Calculated properties

[PBEsol] Hf2Zr6CN7 (P-1): near-Fermi-level density of states (DOS, window half-width ≈ 0.4 eV) = 0.304 states/eV per atom
[MS1] D0c AlPt3, W substituting for Pt (WPt) (site 1 of 2), W doping level: 16.7%: near-Fermi-level density of states (DOS, window half-width ≈ 0.4 eV) = 0.820 states/eV per atom
[LDA] WC-type ZrTe, Cl substituting for Te (ClTe), 1 of 18 replaced: near-Fermi-level density of states (DOS, window half-width ≈ 0.4 eV) = 0.397 states/eV per atom
[HSE06] Pt4Sc2SiGe (Amm2, orthorhombic): near-Fermi-level density of states (DOS, window half-width ≈ 0.4 eV) = 0.203 states/eV per atom, VRH shear modulus G = 76.26 GPa, modulus of elasticity (Hill average) = 200.8 GPa, highest Γ-point phonon frequency of the simulation cell = 383.4 cm^-1, mixing enthalpy with respect to Cmcm ScPt2Si and Cmcm ScPt2Ge = 3.701 meV atom⁻¹, Voigt-Reuss-Hill Poisson ratio ν_VRH = 0.317
[PBEsol] Al3Cu3Pt (R3m, rhombohedral), neutral Al vacancy (VAl) (next to 6 Al and 6 Cu), supercell of 28 atoms: near-Fermi-level density of states (DOS, window half-width ≈ 0.4 eV) = 0.378 states/eV per atom
[SOGGA] Rh2In9 (P21/c), Pt substituting for Rh, 1 in 8: near-Fermi-level density of states (DOS, window half-width ≈ 0.4 eV) = 0.350 states/eV per atom
[r²SCAN] Fe4LuB (P6/mmm, hexagonal), P substituting for B (PB), 1 of 6 replaced: near-Fermi-level density of states (DOS, window half-width ≈ 0.4 eV) = 0.479 states/eV per atom, spin polarization P close to the Fermi level = -28.22 %, cell spin magnetic moment = 51.35 μ_B, largest on-site spin moment = 2.811 μ_B
[PBEsol] Cu4Pd8La (C2/m, monoclinic), neutral Pd vacancy (VPd) (14-fold site), supercell of 26 atoms: near-Fermi-level density of states (DOS, window half-width ≈ 0.4 eV) = 0.772 states/eV per atom
[HSE06] In5Sc3 (Cmmm, orthorhombic), neutral Sc on the In site (ScIn) (site 3 of 3), supercell of 32 atoms: near-Fermi-level density of states (DOS, window half-width ≈ 0.4 eV) = 0.498 states/eV per atom
[r²SCAN+rVV10] L21 AlCo2Ti, Nb substituting for Al (NbAl), Nb doping level: 12.5%: near-Fermi-level density of states (DOS, window half-width ≈ 0.4 eV) = 0.337 states/eV per atom, spin polarization P close to the Fermi level = 88.56 %, cell spin magnetic moment = 10 μ_B, largest on-site spin moment = 0.980 μ_B
[PBEsol] B6C (R-3m, rhombohedral), Ge substituting for B (GeB) (next to 1 C), 1 of 48 replaced: near-Fermi-level density of states (DOS, window half-width ≈ 0.4 eV) = 0.091 states/eV per atom
[HSE06] Zn2Ni3Ti (P-3m1, trigonal), Co substituting for Ni (CoNi) (next to 1 Ti and 7 Zn), Co doping level: 4.17%: near-Fermi-level density of states (DOS, window half-width ≈ 0.4 eV) = 0.508 states/eV per atom
[HSE06] Zr3Hf5Ti (P-62m, hexagonal): near-Fermi-level density of states (DOS, window half-width ≈ 0.4 eV) = 0.658 states/eV per atom, mixing enthalpy with respect to P6/mmm TiZr8 and P6/mmm TiHf8 = -17.80 meV atom⁻¹
[vdW-DF2] Ti5Ga2C3 (R-3m), Si substituting for Ga, 1 in 8: near-Fermi-level density of states (DOS, window half-width ≈ 0.4 eV) = 0.348 states/eV per atom
[HSE06] Mo2TaCN2 (P-6m2, hexagonal), neutral N vacancy (VN), supercell of 24 atoms: near-Fermi-level density of states (DOS, window half-width ≈ 0.4 eV) = 0.295 states/eV per atom
[PBEsol] CaZnSn (F-43m): near-Fermi-level density of states (DOS, window half-width ≈ 0.4 eV) = 0.135 states/eV per atom